Formula  Symmetry  System  Functional  Remark  Result
Ni12ZnSb3  P4/mmm, no. 123  -  AM05  -  electronic density of states near the Fermi level (within about 0.4 eV) 0.792 states/eV per atom
ZrPS  C2/m, no. 12  neutral nitrogen interstitial defect, periodic cell with 30 atoms  DFT (LDA)  -  electronic density of states near the Fermi level (within about 0.4 eV) 0.164 states/eV per atom
ordered Zr2.5Ti2.5Ge3  Amm2, no. 38  neutral zirconium-site vacancy (next to 5 Ge, 5 Ti and 5 Zr), periodic cell with 32 atoms  HSEsol  -  electronic density of states near the Fermi level (within about 0.4 eV) 0.429 states/eV per atom
CaZn3Ge2  C2/m, no. 12  -  DFT (PBEsol)  -  electronic density of states near the Fermi level (within about 0.4 eV) 0.247 states/eV per atom
HfCo6Ge4Si2  P312  Ga substituting for Ge (site 1 of 3), 1 in 12  OFR2  doubtful: the cells may differ in a second way, such as a distortion that only some of them made, so their differences needn't come from the stated change  electronic density of states near the Fermi level (within about 0.4 eV) 0.589 states/eV per atom
Hf2TiRu4Al  Pmmm, no. 47  -  DFT (PBEsol)  -  electronic density of states near the Fermi level (within about 0.4 eV) 0.366 states/eV per atom; shear modulus (VRH average) 107.1 GPa; VRH-averaged elastic modulus E 276.4 GPa; frequency of the highest optical mode at Γ in the computed cell 305.4 cm⁻¹; excess enthalpy over a mechanical mixture of Pmmm Hf3Ru4Al and Pmmm Ti3Ru4Al 18.51 meV per atom; ν_VRH 0.290
SrInBi2  P4/mmm, no. 123  neutral antisite strontium on the indium sublattice, periodic cell with 32 atoms  r2SCAN+SOC  -  electronic density of states near the Fermi level (within about 0.4 eV) 0.420 states/eV per atom
ordered MnP0.25As0.75  Pm, no. 6  -  HSE12s  -  electronic density of states near the Fermi level (within about 0.4 eV) 0.364 states/eV per atom; spin polarization near EF -11.83 %; largest local spin magnetic moment μ_spin 3.703 μB